DFT results

## PbLi₂Na₂Sb₂, slab cut parallel to the (101̄1) plane, around 8 Å in thickness, indices relative to the ordered structure's axes, outermost Li exchanged for Ag
PBEsol results
electron affinity: 3.60 eV

## HfTeH2 [R3m], (11-20) surface, 7.1 Å film
sX-LDA results
electron affinity: 4.09 eV

## wurtzite-derived Mg₂SbN₃ [#36], (100) facet, slab thickness = 15.4 Å
PBEsol results
electron affinity: 3.46 eV

## tetragonal AgLaF₄ [#123], (101) facet, slab thickness = 6.6 Å
PBEsol results
electron affinity: 3.29 eV